Computed values

crystal; symmetry; system; method; remark; result
W2SeTe3; P-3m1; -; DFT (LDA); doubtful: it includes the strain energy of another functional's geometry; formation energy -0.20 eV per atom
Ba2SrZr3O9; P4/mmm; -; DFT-PBEsol; -; formation energy -3.38 eV per atom
breithauptite (NiSb); P63/mmc; +1% uniaxial deformation along [0001]; DFT (r2SCAN); -; calculated band gap 0.00 eV
BiGa2AlN4; Pm; -; DFT-PBE; without LO-TO splitting; highest zone-center phonon frequency 665 cm⁻¹
Ba2PbTi3O9; Cmm2; -; MACE-MPA-0 (machine-learned potential); -; lowest optical phonon at the zone centre (negative if imaginary) 51.76 cm⁻¹
ordered Zr0.25Ti0.75O2; P-4m2; +3% uniaxial deformation along [001], cell otherwise fixed; GFN1-xTB (tight binding); -; "energy relative to the unstrained cell 3.553 meV/atom; uniaxial stress, positive in tension 3.365 GPa"
VNiF; R3m; -0.75% biaxial strain parallel to (0001); DFT-PBE; -; volume 11.5 Å³ per atom
ordered Hf0.75Ti0.25N; C2/m; -1.5% biaxial strain parallel to (010); DFT-PBE; -; calculated band gap 0.00 eV